DFT results

At the rev-vdW-DF2 level, WMo3Te8 (P-6m2) (+1% uniaxial strain along [0001]) shows an elastic strain energy of 0.251 meV/atom and a σ (uniaxial, tension positive) of 0.405 GPa. According to SevenNet-l3i5 (machine-learned potential), S2 Sc1 Ta1 (P-3m1, no. 164) (+4.5% biaxial strain in the (11-20) plane) has an elastic strain energy of 47.49 meV/atom and an average in-plane stress (tensile positive) of 9.502 GPa.